AlN(0001), with NH2 on three in four of the top Al atoms and NH3 on the rest, surface N atom (bonded to 2 H and N; accepting 2 H bonds from N; 1.1 Å above the adsorbate-free surface's top heavy atom) beside reacted XeF2 (split into Xe (with no bond to the surface), F (with no bond to the surface) and F (on Al)), coverage 1.00 per nm²
functional: r²SCAN ΔSCF on r²SCAN+rVV10 geometries
remark: its lab check passed, but had no case like this; the slab has an unscreened polarization field; other products may be lower
final-state term of ΔE_B(N 1s) relative to the substrate peak: 1.39 eV

MoOCl4* dissociation to MoCl4* + O* on H/Mo(110) with 5.3 H atoms/nm², slab cell with a surface area of 1.12 nm²
functional: harmonic transition-state theory on optB88-vdW//rev-vdW-DF2
remark: the same calculation in rev-vdW-DF2 missed its lab check on clean surfaces' barriers; the saddle has no imaginary mode on a rigid slab; may be too fast, as any rise to the separated fragments isn't counted
log10 of the reactive sticking coefficient at 300 °C, neglecting site blocking by the layer: 0.0

unsupported 8-cation-layer Hf0.5Zr0.5O2 (011) slab cleaved from the monoclinic P21/c phase, clean slab, biaxial strain ε = +1.5%, Hf planes alternating with Zr planes
functional: r²SCAN+rVV10
remark: not checked against measurements
mean d(M–O_2c) on the lower-E_vac face: 1.98 Å
average Bader charge of O bonded to 2 cations at the surface with the lower vacuum level: -1.21 e
mean d(M–O_3c) on the lower-E_vac face: 2.13 Å
average Bader charge of O bonded to 3 cations at the surface with the lower vacuum level: -1.33 e

wurtzite ZnO (space group P63mc), Cu on Zn's site next to N on O's site, charge 0, spin 1, about C1 symmetry, nucleus: O with 4 Zn at 1.98 to 1.99 Å, 3.75 Å from the atom with the most spin
functional: r²SCAN on HSE06 geometries
¹⁷O nuclear quadrupole coupling e²Qq/h: -0.32 MHz
spin density integrated over the atom's Voronoi cell: 0.025 electrons

SiHF2-GeH3 + HO2⁻ reaction in aqueous solution (Si–Ge bond oxidation, SiGe cluster model), stepwise oxidative pathway, 1 M etchant, 3 added explicit waters
functional: LC-ωPBE-D3(BJ)/SMD//B3LYP-D4
remark: this method missed its lab check
G(reactant complex) − G(separated reactants) at 25 °C: 23.8 kJ mol⁻¹
ΔG(separated reactants → intermediate adduct) at 25 °C: -45.0 kJ mol⁻¹
ΔG(isolated reactants → TS2) at 25 °C (Ge-O formation, Si-Ge and O-O cleavage and H transfer in TS2): 11.5 kJ mol⁻¹
ΔG(separated reactants → product complex) at 25 °C: -511.2 kJ mol⁻¹

low-density amorphous InGaZnO4 (5.24 g/cm³), O atom (bonded to 2 In and 2 Zn; 3.04 Å from the defect) at an O vacancy (charge 0; the missing O was bonded to 1 In, 1 Ga and 1 Zn; nearest metals In at 1.4 Å, Ga at 1.4 Å, Zn at 2.6 Å, Zn at 3.4 Å and Zn at 3.5 Å)
functional: LAK on r²SCAN geometries
remark: such values missed their lab check; a learned potential made the glass
C_Q(¹⁷O): 3.46 MHz

(111) surface of TiN with a full oxygen overlayer where the next nitrogen layer would lie and hydrogen on every third oxygen atom, N atom (in C6H19N2Si, which has no bond to the surface; bonded to 2 C and Si) of reacted SiMe2(NMe2)2 (turned into C6H19N2Si (with H from the slab, with no bond to the surface)), coverage 1.08 × 10¹⁴ cm⁻²
functional: r²SCAN on r²SCAN+rVV10 geometries
remark: an idealized termination; other products may be lower; the hole is probably overscreened in this small cell; a charge-transfer final state, so the main line may lie higher
q_Bader(N) with the core hole (hole charge included): -1.35 e
number of electrons gained by the adsorbate on core-hole formation from Bader analysis, which overestimates the charge transfer: 0.64

lone Ir ad-atom on W(211)
functional: transition-state theory on r²SCAN+rVV10 with PBEsol's prefactor
remark: this method missed its lab check on barriers; the program warned about an electronic state; the slab's magnetism may be an artefact
hopping rate per path in the easiest direction at 25 °C: 1.4 s⁻¹
hopping rate per path in the easiest direction at 100 °C: 370 s⁻¹
hopping rate per path in the easiest direction at 250 °C: 210000 s⁻¹
hopping rate per path in the easiest direction at 400 °C: 7.2e+06 s⁻¹

monoclinic HfO2 (space group P21/c), Si–Zr complex (SiHf–ZrHf), charge 0, C1 symmetry, local vibrational mode: the 2nd highest of 2, mainly a stretch of O-Si
functional: DFT-r2SCAN
remark: its lab check passed, but had no case like this; the structure may be metastable in r2SCAN; may lie within the host's longitudinal optical band
Δω_harm (²⁸Si→³⁰Si at defect Si): -6.9 cm-1
change in harmonic vibrational frequency on ¹⁸O labelling of one ¹⁶O lying 1.66 Å from the Si of the defect: -26.3 cm-1

Al (space group Fm-3m), pair of substitutional molybdenum (replacing aluminum) and interstitial nitrogen atoms, periodic simulation cell of 108 sites
functional: DFT-r2SCAN
d(Mo–N) in the lowest-energy structure found: 4.29 Å

process AuF(g) + e⁻ → Au(g) + F⁺(g) + 2e⁻
functional: ωB97M-V//ωB97X-D3(BJ)
remark: not checked against measurements
thermochemical onset at 0 K: 20.50 eV

I in place of one Co atom in the top plane of the ferromagnetic Co(0001) surface, I relaxes off the site
functional: BEEF-vdW on rescaled rev-vdW-DF2 geometries
remark: the same calculation in rev-vdW-DF2 missed its lab check on pure metals
energy to replace cobalt with iodine, using ferromagnetic solid cobalt and gas-phase HI minus ½ H2 as reservoirs: -1.03 eV
energy of segregation from the corresponding site 4.0 Å deep to this site (negative if favorable): -4.02 eV

α-cristobalite SiO2(101) with 4.9 single silanols per nm², O atom (in C8H14HfNO; bonded to C and Hf; accepting an H bond from O) of the adsorbed product of the step O-Hf(C5H5)(NMe2)2* + MeOH → O-Hf(C5H5)(NMe2)(OMe)* + HNMe2 (earlier: HfCp(NMe2)3 binds at O-H and loses NMe2 as HNMe2), coverage 0.61 per nm²
functional: PBEsol ΔSCF on r²SCAN+rVV10 geometries
remark: not checked against measurements; the product may have lower forms
chemical shift ΔE_b of the O 1s binding energy relative to O bound to H and C in gaseous methyl alcohol: -1.77 eV

β-Ga2O3 (space group C2/m), Mg–vacancy complex (MgGa–VO), charge 0, spin 1/2, on the O site with 3 Ga at a mean 1.91 Å and the Ga site with 6 O at a mean 2.00 Å, about C1 symmetry, nucleus: O with 4 Ga at 1.87 to 2.07 Å, 1.87 Å from the atom with the most spin
functional: DFT-HSE06
remark: this charge is never the stable one
¹⁷O isotropic hyperfine coupling constant: -35.4 MHz
anisotropic ¹⁷O hyperfine coupling constant b (A∥ = a + 2b): -6.81 MHz
¹⁷O nuclear quadrupole coupling e²Qq/h: -2.46 MHz
η: 0.07
spin density integrated over the atom's Voronoi cell: 0.041 electrons
s-orbital spin population in the atom's PAW sphere: 0.004 electrons

adlayer of PtCp on Si-terminated PtSi(011) (axes b < a < c), slab cell with a surface area of 1.58 nm²
functional: rev-vdW-DF2
remark: not checked against measurements
E_f per adsorbate at 0.6 nm⁻² (average, referenced to Pt(s), CH4(g) and H2(g)): 5.09 eV
E_f per adsorbate at 1.9 nm⁻² (average, referenced to Pt(s), CH4(g) and H2(g)): 5.02 eV
E_f per adsorbate at 2.5 nm⁻² (average, referenced to Pt(s), CH4(g) and H2(g)): 5.09 eV
E_f per adsorbate at 3.2 nm⁻² (average, referenced to Pt(s), CH4(g) and H2(g)): 5.13 eV
E_f per adsorbate at 5.1 nm⁻² (average, referenced to Pt(s), CH4(g) and H2(g)): 5.64 eV

Cu2Cd Laves phase (space group P63/mmc)
functional: DFT-r2SCAN
remark: not checked against measurements
e-ph coupling constant: 0.288
transport electron-phonon coupling constant λ_tr along a: 0.287
transport EPC constant λ_tr (c axis): 0.295
ω_log: 12.0 meV